{"formula": "zirconium nitride fluoride (ZrNF)", "sg": "R-3m, #166", "xc": "DFT-r2SCAN", "net spin moment [μB per atom]": 0.00}
{"formula": "BiRhS", "sg": "P213", "xc": "r2SCAN+D4", "net spin moment [μB per atom]": 0.00}
{"formula": "HgCdAsBr", "sg": "Pmma, #51", "xc": "r2SCAN+D4", "net spin moment [μB per atom]": 0.00}
{"formula": "NOClF2", "sg": "P21/m", "xc": "r2SCAN+D4", "net spin moment [μB per atom]": 0.00}
{"formula": "LiSnSb", "sg": "R3m, #160", "xc": "DFT-r2SCAN", "net spin moment [μB per atom]": 0.00}
{"formula": "K2Li2TiSe4", "sg": "C222, #21", "xc": "DFT-r2SCAN", "net spin moment [μB per atom]": 0.00}
{"formula": "Li6B2H", "sg": "P-6m2, #187", "xc": "DFT-PBE", "net spin moment [μB per atom]": 0.00}
{"formula": "Cs5(N3)Cl4", "sg": "P4/mmm, #123", "xc": "r2SCAN+rVV10", "net spin moment [μB per atom]": 0.00}
{"formula": "Ag2Mo3O9(SeO3)", "sg": "P21/c", "xc": "DFT-r2SCAN", "net spin moment [μB per atom]": 0.00}
{"formula": "LiMgAs", "sg": "P4/nmm", "xc": "DFT-r2SCAN", "net spin moment [μB per atom]": 0.00}
{"formula": "CsNb(PO4)2", "sg": "C2/c, #15", "xc": "DFT-r2SCAN", "net spin moment [μB per atom]": 0.00}
{"formula": "RbHgS", "sg": "I4/mmm, #139", "xc": "DFT-r2SCAN", "net spin moment [μB per atom]": 0.00}
{"formula": "HoAl3", "sg": "Pm-3m, #221", "xc": "DFT-r2SCAN", "remark": "4f moments left out", "net spin moment [μB per atom]": 0.00}
{"formula": "Li2Si4O9", "sg": "P2", "xc": "r2SCAN+rVV10", "net spin moment [μB per atom]": 0.00}
{"formula": "potassium azide (KN3)", "sg": "Pnnm, #58", "xc": "r2SCAN+rVV10", "net spin moment [μB per atom]": 0.00}
{"formula": "MgIr2Ga", "sg": "Fm-3m, #225", "xc": "DFT-r2SCAN", "net spin moment [μB per atom]": 0.00}